First-principles data

According to DFT (r2SCAN), the (001) C4 Hf2 Ti3 surface (No. 12) has an E_surf of 2.20 J/m2. According to r2SCAN+U, Li1 O10 V4 (No. 1) has a bulk elastic modulus of 31 GPa. According to DFT (r2SCAN), Cu1 In1 Lu1 (No. 189) has a volume per atom of 19.8 Å³ per atom. At the DFT (r2SCAN) level, Cu2 In1 Mg6 (No. 189) shows a volume per atom of 19.2 Å³ per atom. At the r2SCAN+rVV10 level, Zr7WN8 (Fm-3m) shows a theoretical density of 8.29 g cm⁻³, a decomposition energy (negative if stable) of 85 meV atom⁻¹, a cohesive energy of 7.30 eV/atom and a density of states at the Fermi level of 0.37 per eV per atom. Measurements on CrN (Fm-3m) find a formation enthalpy of -117.2 kJ/mol (298 K). According to r2SCAN+rVV10, rock-salt chromium nitride has a ΔEf of -0.93 eV/atom. According to DFT (r2SCAN), a neutral vacant Cu site (VCu) in famatinite Cu₃SbS₄ (μ_Cu at the Cu-rich limit) has a ΔEf of 0.66 eV. According to r2SCANh, Ag16 Hg7 O32 Ru1 Si8 (No. 1) has a volume per atom of 14.1 Å³ per atom.